Computed values

Zr_W defect in a free-standing 2H-WTe$_2$ monolayer; HSE (remark: such values missed their lab check); (-/2-) charge transition level above the VBM: 1.23 eV; (-/2-) charge transition level below the CBM: 0.29 eV; vacuum-aligned ε(-1/-2): -3.76 eV
Au, point defect Sc$_{\mathrm{Au}}$; GGA-PBEsol (remark: this method missed its lab check); triply degenerate eigenvalue of the elastic dipole tensor (> 0 for dilatation of the crystal): 1.9 eV
β-Si3N4 (P63/m), Zr on Si's site, charge -1, spin 1/2, about Cs symmetry, nucleus: N with 3 Si at 1.73 to 1.76 Å, 3.16 Å from the atom with the most spin; r²SCAN on HSE06 geometries; ¹⁴N quadrupole coupling constant e²qQ/h: -2.08 MHz; Voronoi spin population of the atom: 0.052 electrons
free pair of neutral manganese and cadmium atoms, ΔE = E$_{pair}$ − ΣE_atom, lowest electronic state identified; scalar-relativistic ωB97M-V (remark: not checked against measurements); interaction potential at an internuclear distance of 1.3 Å: 44.33 eV; interaction potential at an internuclear distance of 1.4 Å: 30.61 eV; interaction potential at an internuclear distance of 1.5 Å: 21.15 eV; interaction potential at an internuclear distance of 1.6 Å: 14.59 eV; interaction potential at an internuclear distance of 1.8 Å: 7.221 eV; interaction potential at an internuclear distance of 2 Å: 3.690 eV
In-Zn-O in the amorphous phase (In:Zn at. ratio 2:1), O atom (bonded to 3 In and 1 Zn; 3.07 Å from the defect) at an O vacancy (charge 0; the missing O was bonded to 3 In; nearest metals In at 1.4 Å, In at 2.1 Å, In at 2.4 Å, In at 3.3 Å and In at 3.3 Å); r²SCAN (remark: not checked against measurements; a learned potential made the glass; with the core hole its sign may differ); initial-state oxygen 1s core-electron binding energy minus its mean value in the film without defects: -0.03 eV; initial-state O 1s core-level binding energy shift relative to the same atom in the defect-free structure: 0.14 eV
gaseous Rh(O2CH), name: (formato)rhodium; binary-encounter-Bethe (BEB) theory on Hartree-Fock orbitals with an ωB97M-V threshold (remark: not checked against measurements; Hartree-Fock's electronic state may differ from DFT's); electron-impact ionisation rate coefficient for Maxwellian electrons at kT = 2 eV: 2.7e-16 m³/s; electron-impact ionisation rate coefficient for Maxwellian electrons at kT = 3 eV: 2.1e-15 m³/s; electron-impact ionisation rate coefficient for Maxwellian electrons at kT = 5 eV: 1.3e-14 m³/s; electron-impact ionisation rate coefficient for Maxwellian electrons at kT = 10 eV: 6.9e-14 m³/s
m-HfO$_2$, point defect Fe$_{\mathrm{Hf}}$, defect conc. 1E20/cm3, q = -1, 5 unpaired e⁻, directional avg., excl. free-carrier scattering; r²SCAN + T-matrix and Boltzmann transport (remark: this method missed its lab check on dopants that give free carriers; the defect's scattering is probably a little low; leaves out scattering by the defect's spin or reorientation; the host's anharmonic force constants fit less well than usual); phonon thermal conductivity at 200 K: 17.6 W m⁻¹ K⁻¹; phonon thermal conductivity at 400 K: 8.72 W m⁻¹ K⁻¹; phonon thermal conductivity at 600 K: 5.99 W m⁻¹ K⁻¹
In-Ga-O in the amorphous phase (In:Ga at. ratio 1:2), O atom (bonded to 1 In and 3 Ga at 1.93 to 2.33 Å), quenched, defect-free, sample ID 2; LAK on r²SCAN geometries (remark: such values missed their lab check; a learned potential made the glass); oxygen-17 quadrupolar coupling C_Q: 2.43 MHz
CuPd (Pm-3m, cubic), slip by 1/2[1-11] on (110); r²SCAN (remark: not checked against measurements); unstable stacking energy, atoms relaxed only perpendicular to the fault plane: 454 mJ/m²; fractional slip displacement at the energy maximum, relaxed only along the plane normal: 0.54; τ$_{max}$ (relaxed only along the normal): 5.26 GPa; γ-surface energy at the full slip vector, atoms relaxed only perpendicular to the slip plane: 162 mJ/m²
polar orthorhombic (Pca21) ZrO2 with Ce on 6.25% of the cation sites, with the dopants filling adjacent cation planes in turn, normal to the polar phase's c axis, stress-free, Zr30Ce2O64 cell, uniform polarization reversal with oxygen crossing the cation planes, through Pbcm; r²SCAN+rVV10; transition-state volume per cation: 33.49 Å3; calculated bandgap (at the transition state): 2.41 eV
W (Im-3m), free-standing 4.04 nm thick (110) film, 18 atomic layers; RPBE on rescaled r²SCAN geometries (remark: not checked against measurements); energy ΔE above the bulk crystalline phase (T = 0 K): 0.156 eV atom⁻¹; (E − E$_{bulk}$)/A at 0 K (A the nominal surface area): 3.10 J/m^2
amorphous InGaZnO$_4$ cooled from the melt at 3 K/ps, O atom (bonded to 2 In and 1 Ga; 3.36 Å from the defect) (the lower in coupling of 2 such) at interstitial H (charge +1; as a hydroxyl; nearest metals Zn at 2.4 Å, Zn at 2.4 Å, In at 2.5 Å, Ga at 2.6 Å and Ga at 2.9 Å); HSE06 on r²SCAN geometries (remark: such values missed their lab check; a learned potential made the glass; includes a lasting rearrangement of the glass); oxygen-17 quadrupolar coupling C_Q: 4.39 MHz